- STF-type SiO2 at 335 K and 8 bar: PBE-D3(BJ) relative energy (quartz form = 0) 10.8 kJ/mol per T